DFT (PBEsol) predicts that Sn<sub>3</sub>SeTe<sub>2</sub> in Pmmn (on the lattice of Ge3SeTe2) has an average distance from each atom to its closest neighbor of 2.863 angstrom and a mean distance d<sub>avg</sub> of the 6 nearest atoms from the Sn site of 2.910 angstrom.